Computed values

At the DFT-r2SCAN level, Al2 Ir1 Sr1 (space group Cmcm) shows a perceptual lightness L* of 75, an a* (CIELAB colour) of 5, a CIE 1976 b* coordinate of 8 and a chroma (C*ab) of 9.
At the r²SCAN+rVV10 level, Ba1 H1 I2 (space group C2/m) shows an average electron effective mass of 0.77 m_e.
At the DFT-r2SCAN level, Cu1 In1 Se3 Ti1 (space group Cmcm) shows a percentage of solar radiation absorbed by an opaque slab of 56 %, a T_lum (film thickness 10 nm) of 35 %, an energy width ΔE of the hyperbolic window of 0.00 eV and a mean interband ε″ (800–2500 nm) of 16.
According to r²SCAN+U, As3 Mn3 Na3 O15 Sm1 (space group P6₃/m) has an average on-site plus induced spin moment μs per Mn of 4 Bohr magnetons.